We ran HSE06-D3(BJ)//r2SCAN+rVV10 on the reaction O-H* + SiCl4 → O-SiCl3* + HCl on amorphous SiO$_2$ film surface with an areal OH density of 4.1/nm² (surface cell area 1.45 nm²) (remark: r2SCAN+rVV10 missed its lab check on barriers; one patch of a glass that a learned potential made; the slab has a lower form) and found that its energy of the transition state with respect to the separated reactants is 0.51 eV. We ran optB88-vdW//r2SCAN+rVV10 on the reaction [C6H17N2Si]* + Ru(tmm)(CO)3 → [C6H17N2Si]Ru(tmm)(CO)2* + CO (Ru(tmm)(CO)3 = tricarbonyl(trimethylenemethane)ruthenium) at a full inhibitor layer of bis(dimethylamino)dimethylsilane (bound by SiMe2(NMe2)2 → SiC6H17N2* + ½ H2; 2.0 per nm²) on pristine Mo(110) (surface cell area 1.54 nm²) (remark: not checked against measurements; from a constrained structure, not a true saddle; the true top may be higher) and found that its energy of the transition state with respect to the separated reactants is 1.36 eV and its E$_a$ from the adsorbed state is 1.96 eV. We ran rev-vdW-DF2//r2SCAN+rVV10 on the reaction RuO4 → RuO4* (between the inhibitors) at a full inhibitor layer of ethanethiol (bound by EtSH → C2H5S* + ½ H2; 6.3 per nm²) on pristine Ru(0001) (surface cell area 1.57 nm²) (remark: not checked against measurements; the inhibitors move aside, over an unknown barrier; the top may be a constrained point on the way into the layer) and found that its energy of the transition state with respect to the separated reactants is 0.03 eV. We ran rev-vdW-DF2//r2SCAN+rVV10 on the reaction HfCpCl3 → Hf(C5H5)Cl2* + Cl* (HfCpCl3 = trichloro(cyclopentadienyl)hafnium) at a full inhibitor layer of aniline (bound by aniline → C6H6N* + ½ H2; 5.4 per nm²), less one molecule per cell, on pristine Cu(111) (surface cell area 1.48 nm²) (remark: not checked against measurements) and found that its energy of the transition state with respect to the separated reactants is 1.68 eV, its E$_a$ from the adsorbed state is 2.20 eV, its change in transition-state energy on inhibition, inhibited minus uninhibited, most favourable site on each surface is 2.25 eV and its energy of the adsorbed products relative to the separated reactants is 0.28 eV. We ran ωB97M-V//r2SCAN+rVV10 on the reaction O-H* + Hf(NMe2)4 → O-Hf(NMe2)3* + HNMe2 (Hf(NMe2)4 = tetrakis(dimethylamido)hafnium) at a full inhibitor layer of aniline (bound by aniline + OH* → C6H6N* + H2O; 4.2 per nm²), less one molecule per cell, on amorphous HfO$_2$ film surface with an areal OH density of 6.7/nm² (surface cell area 1.19 nm²) (remark: not checked against measurements; a surface atom is drawn up, over an unknown barrier; an unconfirmed saddle; one patch of a glass that a learned potential made) and found that its energy of the transition state with respect to the separated reactants is 0.21 eV, its E$_a$ from the adsorbed state is 1.31 eV and its change in transition-state energy on inhibition, inhibited minus uninhibited, most favourable site on each surface is 2.34 eV. We ran HSE06-D3(BJ)//r2SCAN+rVV10 on the reaction N-H* + HfCp(NMe2)3 → N-Hf(C5H5)(NMe2)2* + HNMe2 (HfCp(NMe2)3 = (cyclopentadienyl)tris(dimethylamido)hafnium) at a full inhibitor layer of benzenethiol (bound by PhSH + NH2* → C6H5S* + NH3; 3.4 per nm²) on amorphous Si3N4 with 4.3 NH2 and 4.3 NH per nm² (1.16 nm² cell) (remark: not checked against measurements; from a constrained structure, not a true saddle; its edge-sharing tetrahedra may be unusually reactive; one patch of a glass that a learned potential made; the slab has a lower form) and found that its energy of the transition state with respect to the separated reactants is 6.47 eV, its E$_a$ from the adsorbed state is 7.25 eV and its change in transition-state energy on inhibition, inhibited minus uninhibited, most favourable site on each surface is 7.07 eV. We ran rev-vdW-DF2//r2SCAN+rVV10 on the reaction HfCl4 → HfCl3* + Cl* at a full inhibitor layer of butanethiol (bound by BuSH → C4H9* + S* + ½ H2; 2.7 per nm²) on bare W(110) (1.48 nm² cell) (remark: not checked against measurements; the inhibitors move aside, over an unknown barrier; the top may be a constrained point on the way into the layer) and found that its energy of the transition state with respect to the separated reactants is -0.31 eV and its change in transition-state energy on inhibition, inhibited minus uninhibited, most favourable site on each surface is 2.31 eV. We ran ωB97M-V//r2SCAN+rVV10 on the reaction [C6H5N]H* + Mo(NtBu)2(NMe2)2 → [C6H5N]Mo(NtBu)2(NMe2)* + HNMe2 (Mo(NtBu)2(NMe2)2 = bis(tert-butylimido)bis(dimethylamido)molybdenum) at a full inhibitor layer of aniline (bound by aniline + OH* → C6H6N* + H2O; 4.5 per nm²), less one molecule per cell, on amorphous Al$_2$O$_3$ film surface with an areal OH density of 7.2/nm² (surface cell area 1.11 nm²) (remark: not checked against measurements; one patch of a glass that a learned potential made; the slab has a lower form) and found that its energy of the transition state with respect to the separated reactants is 1.42 eV, its energy of the adsorbed products relative to the separated reactants is 1.06 eV and its ΔE$_{rxn}$ (separated reactants → separated products) is 0.88 eV.